First-principles data

Crystal  Symmetry  Theory  Shortest bond length from Mo to its first coordination sphere [Å]  Maximum first-shell Mo–neighbour separation r$_{max}$ [Å]
monoclinic MoTaS$_{4}$  Cm  PBE+D3(BJ)  2.415  2.420
monoclinic Mo$_{3}$TiN$_{4}$  P2/m  r2SCAN  2.153  2.196